Computed values

double perovskite AlLiK$_{2}$H$_{6}$ by r2SCAN => E$_{form}$ -0.4 eV per atom